Computed values

Task: estimate the HSE06 hybrid DFT result for the complex formed by a substitutional Se dopant and a substitutional Au dopant in Si-I (charge +2, spin 1/2, about Cs symmetry, nucleus: Si with 4 Si at 2.35 to 2.36 Å, 3.74 Å from the atom with the most spin).
Answer: Voronoi atomic spin population ρ 0.022 electrons, N_s↑ − N_s↓ in the atom's PAW sphere 0.001 electrons, net p-electron spin within the atom's projector augmented-wave sphere 0.010 electrons and d-orbital spin population in the atom's PAW sphere 0.001 electrons

Q: What does RPBE//r2SCAN+rVV10 give for the reaction Sc(NH3)* + 3 F* → Sc vacancy + ScF3(NH3)(g) at a top Sc atom (originally bonded to 6 F) on ScF3(100) (6-fold coordinated site) (1.62 nm² slab cell) (remark: not checked against measurements; a state may be metastable; includes a rearrangement of the surface; the vacancy's form may be peculiar to r2SCAN+rVV10)?
A: The E_des of the etch product is 3.75 eV.